With r²SCAN, we obtain for KNaSiO₃ [P2₁] a volumetric mass density of 2.67 g/cm^3, an E_compound − E_competing phases of 15 meV per atom and a cohesive energy per atom of 5.05 eV per atom.
Calculations on KBiCo2O6 [C2/m] (no spin) with r²SCAN yield a volumetric mass density of 5.14 g/cm^3 and a cohesive energy per atom of 4.27 eV per atom.
With r²SCAN, we obtain for Nd3Lu4Mg13 [P4/mmm] (remark: 4f moments left out) a magnetic moment per atom of 0.00 μ_B/atom.
Calculations on the (0001) surface of CaY2Cu3Si3 [P3m1] (another cut) with r²SCAN yield a surface energy γ of 1.36 J/m².
With HSE, we obtain for TiCl₂F₂ [I4/mmm] a calculated band gap of 2.60 eV.
With r²SCAN, we obtain for Zr₃Mn₃SiAs₂ [P6̄2m] (remark: the magnetic order is undecided) a magnetic moment per atom of 0.94 μ_B/atom.
Calculations on CsCl-type LiAu with r²SCAN yield a volumetric mass density of 11.39 g/cm^3, a cohesive energy per atom of 3.02 eV per atom and a DOS at the Fermi level of 0.222 per eV per atom.
Calculations on BiCuS2 [Pnma] with r²SCAN yield a magnetic moment per atom of 0.00 μ_B/atom.
Calculations on zinc-blende SiC(111) (C face, θ_H = ⅔ ML, θ_F = ⅓ ML) under an applied strain of −0.5% with VASP (PBE) yield an E_graft of 0.476 eV per site.
With r²SCAN, we obtain for LiBa₂LuSi₂ [P4̄m2] a volumetric mass density of 4.87 g/cm^3, an E_compound − E_competing phases of 6 meV per atom, a cohesive energy per atom of 3.75 eV per atom and a DOS at the Fermi level of 0.03 per eV per atom.
Calculations on Y₂ScPd [Pnma] with r²SCAN yield an E_f of -0.45 eV per atom.
With r²SCAN, we obtain for W₈Si₁₆H [Pmm2] (spin-restricted) a V/N of 13.0 Å³ per atom.
Calculations on NiCuBe₂ (100) [Fm3̄m] (spin-restricted) with GGA-PBE yield a surface energy γ of 2.16 J/m².
Calculations on B2 HfOs (110) with r²SCAN yield a surface energy γ of 2.84 J/m².
Calculations on IF₅ [P4] with vdW-DF-cx yield a volumetric mass density of 2.32 g/cm^3. When IF5 (C2/c) is measured, the density is 3.75 g/cm³ (273 K).
With HSE, we obtain for NaPbI₃ [P3m1] a calculated Eg^dir of 2.17 eV.
Calculations on the (111) surface of CrCo3 [Pm-3m] (no spin) with GGA-PBE yield a surface energy γ of 2.53 J/m².
With r²SCAN+rVV10, we obtain for RaNiPdSi₂ [Pbcm] a V/N of 21.7 Å³ per atom.
With GGA-PBEsol, we obtain for Be2SiO4 [R-3] a volumetric mass density of 2.95 g/cm^3. When Be2SiO4 (R-3) is measured, the density is 2.95 g/cm³ (phenakite, from specific gravity).
With GGA-PBE, we obtain for PtIn [P6/mmm] a magnetic moment per atom of 0.00 μ_B/atom.
With r²SCAN+rVV10, we obtain for RbYZnTe₃ [Cmcm] a calculated band gap of 1.72 eV.
Calculations on NdCuOSe (102) [P4/nmm] with r²SCAN yield a surface energy γ of 0.65 J/m².
Calculations on magnesium-doped GaSb containing 12 mol% AlSb, with a dopant concentration of 10^19.8 cm⁻³, grown at 700 °C and anion share 1 with VASP (PBEsol with hybrid band edges) yield a common logarithm of the number of holes per cubic centimeter of 19.75, a log10 concentration at the solubility limit (at./cm³) of 19.47 and a dopant supersaturation of 0.130 eV.
Calculations on K₄OBr₂ (001) [I4/mmm] with rev-vdW-DF2 yield an ionization potential of 2.80 eV.
Calculations on CoUTe2 [P4/nmm] with r²SCAN yield a V/N of 23.2 Å³ per atom.
With GGA-PBE, we obtain for NiO₂ [P3̄m1] a V/N of 12.4 Å³ per atom.
Calculations on the neutral Va_N defect in KLaBe₄N₄ [P4/nbm] (μ_N at the N-rich limit) with r²SCAN yield a formation energy of 4.69 eV.
Calculations on Sr₂PdPt [Fm3̄m] with GGA-PBE yield a magnetic moment per atom of 0.00 μ_B/atom.
With PBEsol interface lineup with HSE06 oxide band edges, we obtain for ZrN on 1.8 nm HfO2 and 0.7 nm SiO2, oxygen plane with 3 N, contact plane with 4 Hf, second plane with 2 C a metal gate EWF of 3.90 eV.
With our DFT code (PBEsol), we obtain for Si: the Si(001) surface with 2 As, 1 P and 1 H added, structure ad9586 an E − E_start of -3.17 eV.
With r²SCAN, we obtain for LaRuSb [P4/nmm] a volumetric mass density of 8.10 g/cm^3, a cohesive energy per atom of 5.05 eV per atom and a DOS at the Fermi level of 0.39 per eV per atom.
With r²SCAN, we obtain for ZnAlF5 [Immm] a V/N of 11.5 Å³ per atom.